Computed values

Zr12InSn3 in P4/mmm
functional: r2SCAN meta-GGA
dip position in the reflection spectrum: 560 nm
reflectance R(λ<sub>dip</sub>): 50 %

L21 Ni<sub>2</sub>MnGa
functional: r2SCAN meta-GGA
plasma energy ħω_p: 6.73 eV
root-mean-square Fermi velocity: 4.94 ×10⁵ m/s
bulk resistivity × electron mean free path: 7.12 ×10⁻¹⁶ Ω m²
spin polarization P of the electric current: 61 %

CsMgScI<sub>6</sub> in P312
functional: r2SCAN+rVV10
basal-plane hole effective mass: 1.3 mₑ

Y<sub>2</sub>NiPt<sub>3</sub>Al<sub>2</sub> in P3m1
functional: r2SCAN meta-GGA
closest Ni–Al contact distance: 2.55 Å
closest Pt–Al contact distance: 2.55 Å
closest Y–Pt contact distance: 2.88 Å
closest Y–Ni contact distance: 2.92 Å

AuPS<sub>4</sub> in P-1
functional: r2SCAN+rVV10
shear modulus: 8.0 GPa
Young's modulus E: 20.3 GPa
Poisson's ratio ν: 0.28
crystal density: 3.86 g/cm3
B: 9.1 GPa
universal elastic anisotropy index: 19

MgNi<sub>2</sub>Al in P4/mmm
functional: r2SCAN meta-GGA
atomic volume: 12.7 Å³/atom

La2ZnGe3 in Fmmm
functional: r2SCAN meta-GGA
real part of the dielectric function at 633 nm: -1.4
imaginary part of the dielectric function at 633 nm: 14

Ti<sub>2</sub>NbGa<sub>4</sub> in I4/mmm
functional: r2SCAN meta-GGA
worst-axis resistivity scaling figure of merit ρ<sub>0</sub> × λ: 28.1 ×10⁻¹⁶ Ω m²

SbP<sub>3</sub>Se<sub>9</sub> in Cc, 121Sb Mössbauer effect
functional: r2SCAN+rVV10
isomer shift (IS) at the Sb site relative to InSb: -5.22 mm/s
Sb quadrupole interaction eQV_zz: 7.92 mm/s
V<sub>zz</sub>(Sb): -18.1 ×10²¹ V/m²
EFG asymmetry parameter η at the Sb site: 0.24

PtN2 in Pa-3
functional: r2SCAN meta-GGA
conduction-band effective mass: 0.60 mₑ

C<sub>10</sub>H<sub>8</sub>CoN<sub>8</sub>O<sub>2</sub> in P-1
functional: r2SCAN+rVV10
spacing between the uppermost valence band and the next one of like spin: 0.01 eV

EuTiSbO₆ in #149
functional: r2SCAN meta-GGA
site-projected magnetic moment of Eu: 5.97 μ_B